r²SCAN run on LaPd5 (P6/mmm), (0001) in-plane biaxial strain of +1.5% (remark: doubtful) finished: strain energy = 5.493 meV/atom
rigid-ion Morse (force field) run on rhombohedral BaTiO3 (R3m), +0.8% biaxial strain in the (0001) plane (remark: doubtful) finished: strain energy = 1.880 meV/atom, average in-plane stress (σ_xx + σ_yy)/2 (tensile > 0) = 2.907 GPa
PET-OMAD-S (machine-learned potential) run on Ga3AlPAs3 (Amm2), uniaxially strained by +0.8% along [010] finished: strain energy = 0.446 meV/atom, uniaxial stress (tension positive) = 0.811 GPa
vdW-DF-C09 run on ZrTiS3Se (P3m1), sheared by +5.4% between the [1-100] and [0001] axes finished: strain energy = 3.801 meV/atom, shear stress = 1.147 GPa